amorphous MoO3 surface (4.1 OH nm⁻²) representing the native oxide on Mo relative to the amorphous SiO2 surface (4.1 OH nm⁻²), initial uptake of Hf(NO3)4 with no inhibitor, P_prec = 10 Pa | transition-state theory on ωB97M-V//r2SCAN+rVV10 (no better than guessing on published processes) (remark: r2SCAN+rVV10 missed its lab check on sticking probabilities; first steps on ideal surfaces, not a film's selectivity; one patch of a glass that a learned potential made; the slab has a lower form; this approach missed its lab check on selectivity) | log10 of the uptake rate on oxidised Mo over that on SiO2 (250 °C) -0.7 | log10 of the uptake rate on oxidised Mo over that on SiO2 (350 °C) -0.4